Simulation summary

monoclinic Y2O3 was studied in vdW-DF2, where its calculated minimum direct energy gap equals 4.315 eV. As measured, Y2O3 (Ia-3) has a band gap of 5.6 eV (approximate value). Within r2SCAN, Cu2GeS3 [Imm2] is found to have a maximum first-shell bond length around copper of 2.301 Å. La2Co3Ni [R-3m] was studied in MACE-MPA-0 (machine-learned potential), where its average volume per atom equals 16.3 Å³ per atom. Within PBEsol, In5P2AsNSb [Cm] is found to have a formation enthalpy of -0.04 eV atom⁻¹. CdSb2 [I4_122] ((110) plane strained biaxially by +1.5%, remaining dimensions unchanged) was studied in PBEsol, where its D(E) averaged from about 0.2 eV below to about 0.2 eV above E_F equals 0.156 states/eV per atom, its energy relative to the unstrained structure equals 3.827 meV per atom and its ⟨σ_∥⟩ (tension positive) equals 1.270 GPa. Within r2SCAN, TaRu5Si4 [P4/mmm] (under biaxial strain of -0.75% in the (110) plane) (remark: without LO-TO splitting) is found to have a highest optical phonon frequency at Γ of 466 cm⁻¹. Within r2SCAN, Mg2Cd3Te5 [I-4m2] (uniaxially strained by +2.4% along [100], zero transverse strain) is found to have a lowest ω_opt(Γ) (< 0 if imaginary) of 30.95 cm⁻¹, an average high-frequency dielectric constant of 6.339 and a mean long-wavelength refractive index of 2.518. Ag2Ir5 [I4/mmm] was studied in PET-MAD-S 1.6 (machine-learned potential), where its B_0 equals 193 GPa.